Computed values

r²SCAN predicts that Zr2Cu on top of diamond(111) has an interface energy of 2.17 J m-2.